1. 3C-gallium phosphide, As_Ga defect, charge -1, spin 1/2, about C3v symmetry, nucleus: P with 4 Ga at 2.35 to 2.36 Å, 5.39 Å from the atom with the most spin, mean of 3 alike: r²SCAN on HSE06 geometries (remark: the isotropic part lacks core polarization) isotropic ³¹P hyperfine coupling a 52.2 MHz, axial ³¹P hyperfine coupling b (A∥ = a + 2b) 2.98 MHz